Calculated properties

Formula, Space group, Case, Theory, Remark, Result
the aqueous equilibrium [PtCl5(OH)]²⁻ + Cl⁻ + H⁺ ⇌ [PtCl6]²⁻ + H2O, -, -, ωB97M-V/C-PCM//B3LYP-D4 with no outer waters and a literature proton hydration energy, "not checked against measurements, and ωB97M-V/SMD's mean absolute error on binding constants is 8.1 log units", logarithm of the equilibrium constant (log_10 K) at 25 °C 8.3
wurtzite gallium mononitride, -, "interstitial O (O_i), charge -2, no free-carrier scattering, averaged over directions", PBEsol (partly with r²SCAN force constants) + T-matrix and Boltzmann transport, the same calculation in r2SCAN missed its lab check on dopants that give free carriers; the defect's scattering is probably a little low, defect density required to reduce the lattice thermal conductivity by 10% at 300 K 5e+18 cm^-3; defect density required to reduce the lattice thermal conductivity by 50% at 300 K 6.3e+19 cm^-3
the reaction Mo(OH)* → Mo* + OH* on Mo/N-terminated β-Mo2N(001), -, -, harmonic transition-state theory on optB88-vdW//rev-vdW-DF2, the same calculation in rev-vdW-DF2 missed its lab check on barriers, "log10(k_f/s⁻¹) at 200 °C 2.2; log10(k_f/s⁻¹) at 300 °C 3.9; log10(k_f/s⁻¹) at 400 °C 5.0; log10 of the site-normalized backward rate constant in s⁻¹ at unit coverages, 300 °C 11.0"
clean TiN(100), -, "bis(ethylcyclopentadienyl)ruthenium adsorbed on a full inhibitor layer of butylamine (bound by BuNH2 → C4H10N* + ½ H2; 5.6 per nm²), 1.78 nm² cell, gas at 10 Pa", transition-state theory on r²SCAN+rVV10, not checked against measurements; its electronic state is in doubt; with estimated vibrations, "log10 of the equilibrium site occupancy (fraction of sites) by the intact molecule at 250 °C, neglecting reactions -10.6"
LaRu2P2, I4/mmm, r2SCAN structure, DFT-PBEsol, -, v_F (Fermi-surface average) 5.03 ×10⁵ m/s
underdense amorphous InGaZnO4 of density 5.53 g/cm³, -, "O atom (bonded to 3 In and 1 Zn; 3.99 Å from the defect) at an O vacancy holding one H (charge +1; as H on metal; the missing O was bonded to 3 Ga and 1 Zn; nearest metals Ga at 2.1 Å, Zn at 2.2 Å, Ga at 2.4 Å, Ga at 2.5 Å and Ga at 3.1 Å)", DFT (r2SCAN), such values missed their lab check; a learned potential made the glass; the structure isn't a minimum in HSE06, ¹⁷O QCC (C_Q) -2.66 MHz; asymmetry parameter η of the electric field gradient tensor 0.33
non-crystalline In–Ga–Zn oxide with [In]:[Ga]:[Zn] = 1:3:6, -, "In atom (bonded to 5 O at 2.03 to 2.47 Å), defect-free, quenched sample 1", DFT (r2SCAN), "such values missed their lab check, which had only other elements; a learned potential made the glass", ¹¹⁵In NMR quadrupolar coupling parameter C_Q 266 MHz; asymmetry parameter η of the electric field gradient tensor 0.84
polar orthorhombic Hf0.5Zr0.5O2 with Ce substituting for 6.25% of the cations, -, "(001) film at -2% biaxial strain, one quasi-random Hf15Zr15Ce2O64 cell, uniform polarization reversal with the polar and spacer layers swapping roles", DFT (LDA), the same calculation in r2SCAN+rVV10 missed its lab check; real films switch at far lower fields, intrinsic E_c from the steepest slope of the path (forward) 11.4 MV/cm; intrinsic E_c from the steepest slope of the path (backward) 11.3 MV/cm
rutile-phase TiO2 with 1 substitutional Zr on the Ti sublattice per 8-formula-unit supercell, -, "(001) film at -2% biaxial strain, space group C2/m", r²SCAN+rVV10, not checked against measurements, normalised weight w_O at the valence band edge 0.99; Ti weight at the conduction band minimum (CBM) 0.95
gas-phase oxidative addition Rh(C2H4)2(acac) + H2O → RhH(C2H4)2(acac)(OH), -, acac: acetylacetonate, r²SCAN-D4//ωB97X-D3(BJ), the same calculation in ωB97M-V missed its lab check on activation energies, singlet TS enthalpy relative to isolated reactants (T = 298 K) 137.6 kJ mol⁻¹
an isolated pair of neutral Kr and Zr atoms, -, lowest electronic state found, scalar-relativistic r²SCAN, -, E_HOMO at R = 1.3 Å -4.11 eV; E_HOMO at R = 1.4 Å -3.48 eV; E_HOMO at R = 1.5 Å -3.13 eV; E_HOMO at R = 1.6 Å -2.95 eV; E_HOMO at R = 1.8 Å -3.02 eV; E_HOMO at R = 2 Å -3.18 eV
InP (F-43m) with S on 6.25% of the P sites (1.2×10²¹ cm⁻³), -, "periodic array of neutral dopants, at the undoped r2SCAN+rVV10 lattice, no spin-orbit coupling", TASK on r²SCAN geometries, the same calculation in HSE06 missed its lab check; the sampled k-points may miss some valleys, "optical band gap widening (undoped host, same electron concentration, jellium background) 0.937 eV; Drude effective mass of the pure host with as many conduction electrons on a homogeneous positive background 0.308 m_0; Drude plasma frequency of the pristine host with the same electron concentration and a uniform compensating background 2.34 eV"
"Ru(0001)-p(2×2)-O (θ = 1/4, hcp sites)", -, "I atom (bonded to Si) of intact adsorbed SiH2I2, coverage 0.99 per nm²", r²SCAN ΔSCF on r²SCAN+rVV10 geometries, "not checked against measurements; at best metastable, as a reacted form is lower; a charge-transfer final state, so the main line may lie higher", "chemical shift of the iodine 3d5/2 binding energy relative to iodine bonded to silicon in SiH2I2 vapour, corrected by adding the work function of the adsorbate-free surface -2.80 eV; I 3d5/2 core-level shift minus its initial-state part, both relative to I bonded to Si in gas-phase SiH2I2 and with the adsorbate-free surface work function added -1.87 eV"
TiO2 in non-crystalline form, -, "one Ne atom, at one cell's bottleneck, in a ring of 4 Ti and 4 O atoms, centred 0.99 Å from the nearest atom of the undisturbed glass, closest contact Ne to O 2.19 Å, at the transition state", r²SCAN+rVV10, a learned potential made the glass; bonds of the glass change, "guest harm. vib. freq. (highest, glass fixed) 410 cm^-1; 2nd highest harmonic vibrational wavenumber of the guest in the rigid glass 310 cm^-1"
(2×1)-reconstructed Si(100) surface with each dimer atom capped by one Cl, -, "C atom (in CH3; bonded to 3 H, and to Si of the surface) of reacted AlMe2Cl (split into CH3AlCl2 (with Cl from the slab, with no bond to the surface) and CH3 (on Si)), coverage 0.85 per nm²", PBEsol ΔSCF on r²SCAN+rVV10 geometries, not checked against measurements; other products may be lower, C 1s XPS chemical shift vs. gas-phase Al(CH3)2Cl (its C bonded to 3 H and Al) -0.60 eV
single-atom Pd on a free-standing graphene monolayer with a C divacancy, -, where it lands, r²SCAN+rVV10, -, Bader charge of Pd 0.49 e; minimum Pd–C separation 2.01 Å
an adlayer of atomic N on Al-terminated Al3Ta(110), -, 1.4 nm² cell, r²SCAN+rVV10//rev-vdW-DF2, "not checked against measurements; may be too high, as it was run without spin", "E_f per adsorbate at 0.7 nm⁻² (average, referenced to N2(g)) -0.86 eV; E_f per adsorbate at 2.2 nm⁻² (average, referenced to N2(g)) -1.00 eV"
interstitial H atom near the interface of a Si4O5N2 layer on Si(001), -, "2.4 Å into the Si from interface 1, bonded to 2 Si at charge +1, bonded to 1 Si at charge -1", hybrid DFT (HSE06), one site in one model; a metastable level; its depth differs with its charge; this method missed its lab check, "0/-1 trap level above the valence band edge of amorphous Si4O5N2 3.20 eV; separation between the amorphous Si4O5N2 conduction-band edge and the 0/-1 trap level, E_C − E_t 2.80 eV"
"P–Re pair (neutral atoms, isolated)", -, "lowest electronic state found, classical scattering by the repulsive part of the potential, by centre-of-mass energy", scalar-relativistic CCSD(T), not checked against measurements, σ_MT(E = 100 eV) 3.99 Å²; σ_MT(E = 300 eV) 2.48 Å²
"slab model of the orthorhombic Pca21 Hf0.5Zr0.5O2 (100) surface (free-standing, 6 cation layers)", -, "polar axis c, Hf and Zr in alternate planes, with 2 × (O replaced by 2 F) on each face per 26 Å² cell", one-shot HSE06 on r²SCAN+rVV10 orbitals and geometries, not checked against measurements; the k-mesh can miss a band edge, ionisation energy E_I on the P+ side 10.22 eV; IP (P⁻ surface) 10.34 eV; χ (P⁺ surface) 4.45 eV; χ (P⁻ surface) 4.56 eV; calculated bandgap energy (counting any surface states) 5.78 eV
reaction Al(iPr-amd)Cl2* → Al(iPr-amd)Cl* + Cl* on Al/Ni-terminated NiAl(110), -, "iPr-amd: N,N'-diisopropylacetamidinate", harmonic transition-state theory on rev-vdW-DF2, this method missed its lab check on barriers, "log10(k_f/s⁻¹) at 200 °C 11.9; log10(k_f/s⁻¹) at 300 °C 12.1; log10(k_f/s⁻¹) at 400 °C 12.2; log10 of the site-normalized backward rate constant in s⁻¹ at unit coverages, 300 °C 10.1; log10 of the reactive sticking coefficient at 300 °C 0.0"
nickel disilicide(331) surface, Fm-3m, outer planes as cut: Si/Ni/Si/Si at depths of 0.0/0.3/0.6/1.2 Å, optB88-vdW//rev-vdW-DF2, not checked against measurements; in this method the crystal is unstable against its neighbouring phases, surface energy per unit area 1.19 J/m2
post-reaction complex of the silylation Rh(CH2CHCH2)(CO)2 + SiH4 → Rh(SiH3)(CO)2 + CH3CHCH2 in the gas phase, -, singlet, ωB97X-D3(BJ), -, d(Rh–C) for the bond broken by the reaction 2.29 Å; Mayer bond order of the Rh–C bond broken in the reaction 0.93; d(H–Si) for the bond broken by the reaction 4.77 Å; Mayer bond order of the H–Si bond broken in the reaction 0.00; Rh–Si distance (bond formed in the reaction) 2.37 Å; Rh-Si Mayer bond order (bond formed by the reaction) 0.78
gas-phase reaction Al(CH3O)(CH3)2 → Al(CH3O)(CH3) + CH3, -, -, CCSD(T)//PBE0-D3(BJ), not checked against measurements, reaction enthalpy Δ_rH at T = 298 K 344.8 kJ mol⁻¹